{"formula": "clean cobalt (0001) surface", "case": "reaction C5H14NSi* → CH3* + C4H11NSi* at a full inhibitor layer of (dimethylamino)trimethylsilane (bound by SiMe3(NMe2) → SiC5H14N* + ½ H2; 2.0 per nm²), 1.47 nm² supercell", "xc": "r²SCAN+rVV10", "remark": "this method missed its lab check on layers' densities and losses", "E_a [eV]": 1.04}
{"formula": "clean ruthenium (10-10) surface", "case": "reaction Hf(NMe2)4 → C8H23HfN4* + H* (by C-H scission; Hf(NMe2)4 = tetrakis(dimethylamido)hafnium) at a full inhibitor layer of (dimethylamino)trimethylsilane (bound by SiMe3(NMe2) → SiC5H14N* + ½ H2; 2.2 per nm²), less one molecule per cell,, 0.92 nm² supercell", "xc": "rev-vdW-DF2//r²SCAN+rVV10", "remark": "not checked against measurements; its electronic state is in doubt; r2SCAN+rVV10's magnetism here may be an artefact", "apparent barrier (transition state vs. separated reactants) [eV]": -0.65, "change in transition-state energy due to the inhibitor (inhibited − uninhibited, most favorable site on each) [eV]": 3.20, "ΔE, separated reactants → adsorbed products [eV]": -1.50}
{"formula": "amorphous Al2O3 with 7.2 F per nm²", "case": "reaction F* + HfCl4 → Cl* + HfFCl3 at a full inhibitor layer of (dimethylamino)trimethylsilane (bound by SiMe3(NMe2) → SiMe3(NMe2)*; 0.9 per nm²), 1.11 nm² cell, gas at 10 Pa", "xc": "transition-state theory on r²SCAN+rVV10", "remark": "not checked against measurements; from a constrained structure, not a true saddle; one patch of a glass that a learned potential made; the slab has a lower form; with estimated vibrations", "Arrhenius activation energy referenced to the adsorbed state at 250 °C [eV]": 0.70, "log10 of the prefactor of the reaction from the adsorbed state in s⁻¹ at 250 °C": 13.1, "log10 of the first-order rate constant for reaction of the adsorbed species, in s⁻¹, at 250 °C": 6.4, "log10(k_−1/s⁻¹) for the reverse step at 250 °C": 6.4, "log10 γ (γ = reaction probability per collision) at 250 °C": -0.1}
{"formula": "clean tungsten (110) surface", "case": "reaction [C4H9S]* + WF6 → F* + [C4H9S]WF5* at a full inhibitor layer of butanethiol (bound by BuSH → C4H9S* + ½ H2; 6.1 per nm²), less one molecule per cell,, 1.48 nm² supercell", "xc": "rev-vdW-DF2//r²SCAN+rVV10", "remark": "not checked against measurements; the reference layer relaxed to a lower form", "ΔE, separated reactants → adsorbed products [eV]": -1.19, "reaction energy including product desorption, relative to the separated reactants [eV]": 2.43}
{"formula": "amorphous HfO2 with a surface F density of 6.7 nm⁻²", "case": "reaction MoO2Cl2 → MoO2Cl* + Cl* at a full inhibitor layer of (dimethylamino)trimethylsilane (bound by SiMe3(NMe2) + F* → C2H6N* + SiC3H9F; 2.5 per nm²), 1.19 nm² supercell", "xc": "HSE06-D3(BJ)//r²SCAN+rVV10", "remark": "not checked against measurements; one patch of a glass that a learned potential made; the slab has a lower form", "ΔE, separated reactants → adsorbed products [eV]": -1.37}
{"formula": "amorphous MoO3 with 4.1 OH per nm² (a model of molybdenum's native oxide), carrying the product of Ru(chd)(CO)3 → Ru(chd)(CO)2* + CO", "case": "H2 adsorbed, supercell area 1.46 nm², p_gas = 10 Pa", "xc": "transition-state theory on HSE06-D3(BJ)//r²SCAN+rVV10", "remark": "not checked against measurements; its electronic state is in doubt; one patch of a glass that a learned potential made; the precursor's own reaction is doubtful", "common logarithm of the fraction of sites occupied by the intact molecule at equilibrium at 250 °C, disregarding reactions": -8.5}
{"formula": "TiN(111), with a full layer of O in the places of the next N, and H on one O in three, carrying the product of O-H* + CoCp2 → O-Co(C5H5)* + CpH", "case": "reaction Co(C5H5)* + H2 → CoH(C5H5)* + H* (with that H on an atom that held the fragment), 0.93 nm² cell", "xc": "RPBE//r²SCAN+rVV10", "remark": "not checked against measurements; the precursor's own reaction is doubtful; the reference surface isn't in its lowest form", "surface reaction barrier starting from the adsorbed state [eV]": 0.54, "apparent barrier (transition state vs. separated reactants) [eV]": 0.52, "ΔE, separated reactants → adsorbed products [eV]": 0.36}
{"formula": "hydroxylated α-cristobalite SiO2(101) (4.9 single silanols/nm²)", "case": "reaction Mo(PhEt)2 → Mo(PhEt)* + PhEt (Mo(PhEt)2 = bis(ethylbenzene)molybdenum), supercell area 1.63 nm², p_gas = 10 Pa", "xc": "transition-state theory on rev-vdW-DF2//r²SCAN+rVV10", "remark": "this method missed its lab check on sticking probabilities; a lower path may exist; the products lie above the transition state", "log10 of the first-order rate constant for reaction of the adsorbed species, in s⁻¹, at 250 °C": -10.6}
{"formula": "bare Cu(111)", "case": "reaction C12H28NSi* + H2O → SiMe2(nOct)(NMe2) + OH* at a full inhibitor layer of (dimethylamino)dimethyl(octyl)silane (bound by SiMe2(nOct)(NMe2) → SiC12H28N* + ½ H2; 1.3 per nm²), 1.48 nm² cell", "xc": "RPBE//r²SCAN+rVV10", "remark": "r2SCAN+rVV10 missed its lab check on layers' densities and losses; crowded by its periodic images", "surface reaction barrier starting from the adsorbed state [eV]": 1.16, "apparent barrier (transition state vs. separated reactants) [eV]": 1.25}
{"formula": "AlN(0001), with NH2 on three in four of the top Al atoms and NH3 on the rest, carrying the product of Mo(PhEt)2 → Mo(PhEt)* + PhEt", "case": "reaction Mo(PhEt)* + H2 → Mo(H2)* + PhEt (with the co-reactant's H-H bond parted), 1.00 nm² supercell", "xc": "r²SCAN+rVV10", "remark": "not checked against measurements; its electronic state is in doubt; the polar slab has an unscreened field; the precursor's own reaction is doubtful", "reaction energy including product desorption, relative to the separated reactants [eV]": 1.66}
{"formula": "hydroxylated (0001) surface of wurtzite ZnO with 5.6 bridging OH groups per nm²", "case": "Mo(CO)6 adsorbed, 1.08 nm² supercell", "xc": "transition-state theory on r²SCAN+rVV10", "remark": "not checked against measurements; the polar slab has an unscreened field", "activation energy for molecular desorption from the Arrhenius equation at 250 °C [eV]": 0.48, "log10 of the prefactor of molecular desorption in s⁻¹ at 250 °C": 16.9, "lg(k_des/s⁻¹), molecular desorption, T = 150 °C": 11.2, "lg(k_des/s⁻¹), molecular desorption, T = 250 °C": 12.3, "lg(k_des/s⁻¹), molecular desorption, T = 350 °C": 13.0}
{"formula": "Mo(110), with half a layer of O in threefold hollows (2×1)", "case": "reaction Ru(EtCp)2 → C14H17Ru* + H* (by C-H scission, on the surface's metal atoms; Ru(EtCp)2 = bis(ethylcyclopentadienyl)ruthenium) at a full inhibitor layer of (dimethylamino)trimethylsilane (bound by SiMe3(NMe2) → SiC3H9* + C2H6N*; 1.1 per nm²), less one molecule per cell,, 1.82 nm² cell", "xc": "r²SCAN+rVV10", "transition-state Bader charge of the reacting Mo atom [e]": 0.61, "transition-state Bader charge of the reacting C atom [e]": -0.41, "transition-state Bader charge of the reacting H atom [e]": -0.09}